Relaxed structures from a DFT study of SiHCl3 adsorbed on Ni/Si-terminated NiSi(111) precovered with 8.6 CO per nm²

They can include metastable forms and reference structures, such as a clean host or a free molecule. Learned potentials proposed many of the starting structures, and made any amorphous part.

A slab (C10Cl3HNi42O10Si49), relaxed in rev-vdW-DF2 with the first 51 atoms held:
115
Lattice="12.2077 0 0 -3.6401 9.4845 0 0 0 27.5" pbc="T T F"
Si 10.925 0.632 6
Si 5.643 3.794 6
Si 0.36 6.955 6
Ni 10.224 2.833 6.214
Ni 4.942 5.995 6.214
Ni -0.341 9.156 6.214
Si 5.426 0.475 6.349
Si 0.144 3.637 6.349
Si 7.069 6.798 6.349
Si 1.746 1.488 6.425
Si 8.671 4.65 6.425
Si 3.389 7.811 6.425
Ni 3.874 2.291 6.56
Ni -1.409 5.453 6.56
Ni 5.516 8.614 6.56
Si 8.455 1.331 6.774
Si 3.172 4.492 6.774
Si -2.11 7.654 6.774
Ni 6.365 2.25 7.511
Ni 1.083 5.412 7.511
Ni 8.008 8.573 7.511
Ni -0.119 1.743 7.78
Ni 6.806 4.905 7.78
Ni 1.523 8.066 7.78
Si 9.998 2.662 8.517
Si 4.716 5.824 8.517
Si -0.567 8.985 8.517
Ni 2.372 1.702 8.731
Ni 9.297 4.863 8.731
Ni 4.015 8.025 8.731
Si 6.102 0.357 8.942
Si 4.499 2.505 8.866
Si 0.82 3.518 8.942
Si -0.783 5.667 8.866
Si 7.745 6.68 8.942
Si 6.142 8.828 8.866
Ni 8.229 1.16 9.077
Ni 2.947 4.321 9.077
Ni -2.336 7.483 9.077
Si 0.603 0.2 9.291
Si 7.528 3.361 9.291
Si 2.246 6.522 9.291
Ni 10.721 1.119 10.028
Ni 5.438 4.28 10.028
Ni 0.156 7.441 10.028
Ni 4.236 0.612 10.296
Ni -1.046 3.773 10.296
Ni 5.879 6.934 10.296
Si 2.147 1.531 11.033
Si 9.072 4.692 11.033
Si 3.789 7.854 11.033
Ni 8.357 6.858 11.204
Ni 6.681 0.577 11.285
Ni 1.389 3.744 11.302
Si 8.839 1.38 11.353
Si 5.196 2.417 11.431
Si 3.563 4.558 11.377
Si -1.705 7.677 11.397
Si 6.857 8.703 11.438
Ni 2.04 6.331 11.461
Ni 7.303 3.204 11.635
Si -0.073 5.546 11.558
Ni -3.25 9.472 11.621
Si -0.292 2.236 11.873
Si 6.502 5.42 11.893
Si 1.31 8.51 11.88
Ni 9.75 3.107 12.594
Ni 4.965 8.92 12.643
Ni -0.795 9.462 12.58
Ni 3.316 2.645 12.653
Ni -1.996 5.781 12.827
Ni 4.29 6.292 12.778
Si 8.164 6.622 13.516
Si 6.457 0.338 13.613
Si 2.184 6.585 13.716
Ni 5.869 2.591 13.819
Si 1.145 3.663 13.772
Si 0.942 0.439 13.872
Si 9.517 1.155 13.892
Si 7.907 3.807 13.868
Ni 7.411 8.827 13.873
Si 4.2 4.333 13.996
Si -1.103 7.557 13.975
Ni -0.603 2.1 14.246
Si 3.869 1.226 14.268
Ni 6.229 5.428 14.31
Ni 1.027 8.529 14.292
Si -1.545 4.238 14.403
Si 5.352 7.567 14.35
Ni 0.172 5.724 14.489
C 8.046 0.148 14.555
C 2.779 3.246 14.592
C -2.032 8.685 15.283
O 3.068 2.155 15.468
O 4.601 8.589 15.503
C 6.15 2.391 15.568
C 9.126 4.026 15.564
C 7.357 8.656 15.651
C -0.38 2.145 16.03
C 6.35 5.515 16.097
C 1.258 8.599 16.063
C -0.072 5.73 16.263
O -2.008 8.704 16.482
O 6.284 2.225 16.699
O 8.856 3.946 16.72
O 7.381 8.561 16.799
O -0.155 2.216 17.152
Cl 3.122 5.423 17.22
O 6.461 5.594 17.235
O 1.45 8.654 17.193
O -0.24 5.706 17.4
Cl 4.472 7.936 18.962
Si 3.275 6.292 19.088
H 1.923 6.671 19.536
Cl 4.085 4.922 20.363

A slab (C10Cl3HNi42O10Si49), relaxed in rev-vdW-DF2 with the first 51 atoms held:
115
Lattice="12.2077 0 0 -3.6401 9.4845 0 0 0 27.5" pbc="T T F"
Si 10.925 0.632 6
Si 5.643 3.794 6
Si 0.36 6.955 6
Ni 10.224 2.833 6.214
Ni 4.942 5.995 6.214
Ni -0.341 9.156 6.214
Si 5.426 0.475 6.349
Si 0.144 3.637 6.349
Si 7.069 6.798 6.349
Si 1.746 1.488 6.425
Si 8.671 4.65 6.425
Si 3.389 7.811 6.425
Ni 3.874 2.291 6.56
Ni -1.409 5.453 6.56
Ni 5.516 8.614 6.56
Si 8.455 1.331 6.774
Si 3.172 4.492 6.774
Si -2.11 7.654 6.774
Ni 6.365 2.25 7.511
Ni 1.083 5.412 7.511
Ni 8.008 8.573 7.511
Ni -0.119 1.743 7.78
Ni 6.806 4.905 7.78
Ni 1.523 8.066 7.78
Si 9.998 2.662 8.517
Si 4.716 5.824 8.517
Si -0.567 8.985 8.517
Ni 2.372 1.702 8.731
Ni 9.297 4.863 8.731
Ni 4.015 8.025 8.731
Si 6.102 0.357 8.942
Si 4.499 2.505 8.866
Si 0.82 3.518 8.942
Si -0.783 5.667 8.866
Si 7.745 6.68 8.942
Si 6.142 8.828 8.866
Ni 8.229 1.16 9.077
Ni 2.947 4.321 9.077
Ni -2.336 7.483 9.077
Si 0.603 0.2 9.291
Si 7.528 3.361 9.291
Si 2.246 6.522 9.291
Ni 10.721 1.119 10.028
Ni 5.438 4.28 10.028
Ni 0.156 7.441 10.028
Ni 4.236 0.612 10.296
Ni -1.046 3.773 10.296
Ni 5.879 6.934 10.296
Si 2.147 1.531 11.033
Si 9.072 4.692 11.033
Si 3.789 7.854 11.033
Ni 8.357 6.858 11.204
Ni 6.681 0.577 11.285
Ni 1.388 3.743 11.303
Si 8.838 1.38 11.352
Si 5.195 2.417 11.431
Si 3.562 4.557 11.377
Si -1.705 7.677 11.397
Si 6.858 8.703 11.437
Ni 2.04 6.331 11.462
Ni 7.303 3.204 11.634
Si -0.073 5.547 11.557
Ni -3.25 9.473 11.622
Si -0.292 2.236 11.873
Si 6.501 5.419 11.892
Si 1.31 8.509 11.88
Ni 9.749 3.107 12.594
Ni 4.965 8.918 12.641
Ni -0.794 9.462 12.579
Ni 3.314 2.644 12.654
Ni -1.995 5.782 12.826
Ni 4.29 6.292 12.778
Si 8.164 6.619 13.515
Si 6.458 0.336 13.613
Si 2.183 6.584 13.716
Ni 5.87 2.59 13.819
Si 1.144 3.661 13.777
Si 0.942 0.443 13.872
Si 9.517 1.153 13.889
Si 7.907 3.807 13.867
Ni 7.413 8.826 13.869
Si 4.199 4.332 13.995
Si -1.104 7.558 13.975
Ni -0.607 2.098 14.247
Si 3.871 1.226 14.268
Ni 6.228 5.426 14.308
Si 5.354 7.566 14.349
Ni 1.027 8.528 14.292
Si -1.544 4.238 14.401
Ni 0.171 5.725 14.489
C 8.047 0.147 14.553
C 2.78 3.245 14.594
C -2.026 8.693 15.283
O 3.07 2.154 15.469
O 4.604 8.589 15.501
C 6.155 2.387 15.566
C 9.126 4.034 15.563
C 7.367 8.637 15.646
C -0.421 2.136 16.035
C 6.341 5.506 16.096
C 1.25 8.596 16.065
C -0.08 5.736 16.263
O -1.995 8.719 16.481
O 6.292 2.218 16.697
O 8.855 3.963 16.719
O 7.397 8.527 16.792
O -0.235 2.199 17.165
Cl 3.119 5.434 17.211
O 6.443 5.579 17.235
O 1.432 8.646 17.197
O -0.253 5.719 17.4
Cl 4.49 7.993 18.873
Si 3.37 6.303 19.069
H 2.037 6.628 19.61
Cl 4.32 4.963 20.276

A slab (C10Cl3HNi42O10Si49), relaxed in rev-vdW-DF2 with the first 51 atoms held:
115
Lattice="12.2077 0 0 -3.6401 9.4845 0 0 0 27.5" pbc="T T F"
Si 10.925 0.632 6
Si 5.643 3.794 6
Si 0.36 6.955 6
Ni 10.224 2.833 6.214
Ni 4.942 5.995 6.214
Ni -0.341 9.156 6.214
Si 5.426 0.475 6.349
Si 0.144 3.637 6.349
Si 7.069 6.798 6.349
Si 1.746 1.488 6.425
Si 8.671 4.65 6.425
Si 3.389 7.811 6.425
Ni 3.874 2.291 6.56
Ni -1.409 5.453 6.56
Ni 5.516 8.614 6.56
Si 8.455 1.331 6.774
Si 3.172 4.492 6.774
Si -2.11 7.654 6.774
Ni 6.365 2.25 7.511
Ni 1.083 5.412 7.511
Ni 8.008 8.573 7.511
Ni -0.119 1.743 7.78
Ni 6.806 4.905 7.78
Ni 1.523 8.066 7.78
Si 9.998 2.662 8.517
Si 4.716 5.824 8.517
Si -0.567 8.985 8.517
Ni 2.372 1.702 8.731
Ni 9.297 4.863 8.731
Ni 4.015 8.025 8.731
Si 6.102 0.357 8.942
Si 4.499 2.505 8.866
Si 0.82 3.518 8.942
Si -0.783 5.667 8.866
Si 7.745 6.68 8.942
Si 6.142 8.828 8.866
Ni 8.229 1.16 9.077
Ni 2.947 4.321 9.077
Ni -2.336 7.483 9.077
Si 0.603 0.2 9.291
Si 7.528 3.361 9.291
Si 2.246 6.522 9.291
Ni 10.721 1.119 10.028
Ni 5.438 4.28 10.028
Ni 0.156 7.441 10.028
Ni 4.236 0.612 10.296
Ni -1.046 3.773 10.296
Ni 5.879 6.934 10.296
Si 2.147 1.531 11.033
Si 9.072 4.692 11.033
Si 3.789 7.854 11.033
Ni 8.357 6.858 11.204
Ni 6.681 0.577 11.286
Ni 1.388 3.743 11.303
Si 8.838 1.379 11.352
Si 5.195 2.417 11.431
Si 3.563 4.557 11.378
Si -1.704 7.677 11.397
Si 6.858 8.703 11.437
Ni 2.04 6.33 11.462
Ni 7.303 3.204 11.634
Si -0.073 5.547 11.557
Ni -3.249 9.472 11.622
Si -0.292 2.236 11.873
Si 6.502 5.419 11.892
Si 1.31 8.509 11.88
Ni 9.75 3.106 12.593
Ni 4.966 8.918 12.641
Ni -0.793 9.462 12.579
Ni 3.314 2.644 12.655
Ni -1.995 5.782 12.825
Ni 4.291 6.291 12.777
Si 8.164 6.619 13.515
Si 6.458 0.334 13.613
Si 2.185 6.583 13.717
Ni 5.871 2.589 13.817
Si 1.145 3.66 13.778
Si 0.943 0.443 13.871
Si 9.517 1.153 13.888
Si 7.908 3.807 13.866
Ni 7.414 8.826 13.868
Si 4.199 4.332 13.997
Si -1.103 7.557 13.976
Ni -0.607 2.098 14.248
Si 3.873 1.224 14.268
Ni 6.228 5.426 14.309
Si 5.355 7.567 14.349
Ni 1.028 8.526 14.292
Si -1.543 4.237 14.4
Ni 0.173 5.725 14.489
C 8.048 0.147 14.553
C 2.781 3.244 14.596
C -2.025 8.693 15.283
O 3.072 2.151 15.469
O 4.605 8.59 15.501
C 6.157 2.388 15.564
C 9.126 4.037 15.561
C 7.369 8.633 15.644
C -0.423 2.134 16.036
C 6.337 5.503 16.094
C 1.253 8.597 16.067
C -0.095 5.733 16.262
O -1.995 8.72 16.481
O 6.294 2.222 16.695
O 8.854 3.973 16.717
O 7.4 8.519 16.79
O -0.238 2.194 17.166
O 6.43 5.57 17.236
O 1.436 8.655 17.197
Cl 3.108 5.406 17.253
O -0.294 5.71 17.393
Cl 4.493 7.997 18.853
Si 3.582 6.192 19.104
H 4.49 5.251 19.786
Cl 1.86 6.415 20.169

A slab (C10Cl3HNi42O10Si49), relaxed in rev-vdW-DF2 with the first 51 atoms held:
115
Lattice="12.2077 0 0 -3.6401 9.4845 0 0 0 27.5" pbc="T T F"
Si 10.925 0.632 6
Si 5.643 3.794 6
Si 0.36 6.955 6
Ni 10.224 2.833 6.214
Ni 4.942 5.995 6.214
Ni -0.341 9.156 6.214
Si 5.426 0.475 6.349
Si 0.144 3.637 6.349
Si 7.069 6.798 6.349
Si 1.746 1.488 6.425
Si 8.671 4.65 6.425
Si 3.389 7.811 6.425
Ni 3.874 2.291 6.56
Ni -1.409 5.453 6.56
Ni 5.516 8.614 6.56
Si 8.455 1.331 6.774
Si 3.172 4.492 6.774
Si -2.11 7.654 6.774
Ni 6.365 2.25 7.511
Ni 1.083 5.412 7.511
Ni 8.008 8.573 7.511
Ni -0.119 1.743 7.78
Ni 6.806 4.905 7.78
Ni 1.523 8.066 7.78
Si 9.998 2.662 8.517
Si 4.716 5.824 8.517
Si -0.567 8.985 8.517
Ni 2.372 1.702 8.731
Ni 9.297 4.863 8.731
Ni 4.015 8.025 8.731
Si 6.102 0.357 8.942
Si 4.499 2.505 8.866
Si 0.82 3.518 8.942
Si -0.783 5.667 8.866
Si 7.745 6.68 8.942
Si 6.142 8.828 8.866
Ni 8.229 1.16 9.077
Ni 2.947 4.321 9.077
Ni -2.336 7.483 9.077
Si 0.603 0.2 9.291
Si 7.528 3.361 9.291
Si 2.246 6.522 9.291
Ni 10.721 1.119 10.028
Ni 5.438 4.28 10.028
Ni 0.156 7.441 10.028
Ni 4.236 0.612 10.296
Ni -1.046 3.773 10.296
Ni 5.879 6.934 10.296
Si 2.147 1.531 11.033
Si 9.072 4.692 11.033
Si 3.789 7.854 11.033
Ni 6.714 0.535 11.206
Ni 1.399 3.739 11.286
Ni 8.312 6.906 11.304
Si 8.86 1.354 11.398
Si 5.215 2.381 11.437
Si 3.557 4.543 11.353
Si -0.083 5.578 11.428
Si -1.72 7.718 11.376
Ni 0.397 0.008 11.462
Ni 7.315 3.15 11.622
Ni 2.022 6.367 11.635
Si 6.851 8.709 11.556
Si -0.331 2.186 11.883
Si 6.632 5.398 11.874
Si 1.217 8.581 11.893
Ni 3.322 2.598 12.642
Ni 9.772 3.137 12.578
Ni -1.963 5.8 12.645
Ni 4.466 6.269 12.596
Ni 4.929 8.945 12.828
Ni -0.993 9.454 12.775
Si 6.519 0.296 13.516
Si 1.176 3.498 13.616
Si 0.537 0.259 13.715
Ni 0.587 5.753 13.818
Si 8.062 6.827 13.77
Ni 5.772 2.504 13.868
Si 7.867 3.607 13.87
Si 4.233 4.316 13.892
Si 2.623 6.974 13.868
Si 9.461 1.237 13.981
Si -1.088 7.493 13.989
Ni 6.316 5.262 14.249
Si 3.717 1.246 14.344
Ni -0.613 2.205 14.296
Si -1.41 4.385 14.265
Ni 0.938 8.589 14.311
Si 5.38 7.402 14.406
Ni 7.094 8.889 14.498
C 2.765 3.307 14.558
C 9.701 6.402 14.573
C 8.545 2.383 15.286
O 2.966 2.261 15.503
O 9.987 5.318 15.455
C 5.732 2.315 15.645
C 0.867 5.563 15.566
C 3.836 7.214 15.563
C 6.504 5.304 16.037
C -0.363 2.271 16.069
C 1.026 8.682 16.099
C 6.833 8.904 16.272
O 8.583 2.421 16.484
O 0.998 5.409 16.7
O 3.556 7.17 16.718
O 5.761 2.203 16.791
O -0.152 2.323 17.195
O 6.691 5.373 17.166
O 1.094 8.772 17.241
Cl -2.198 8.4 17.323
O 6.641 8.891 17.405
Cl 10.043 5.393 18.783
Si -1.997 7.395 19.114
H -0.672 7.714 19.679
Cl 8.73 8.028 20.365
